Compound, System, Functional, Remark, Quadrupole interaction constant C_Q of the ⁷¹Ga nucleus [MHz]
a-InGaZnO4, "Ga atom (bonded to 4 O at 1.81 to 1.90 Å) (the higher in coupling of 2 such), defect-free quenched configuration #5", HSE06 on r2SCAN geometries, such values missed their lab check; a learned potential made the glass, 18.2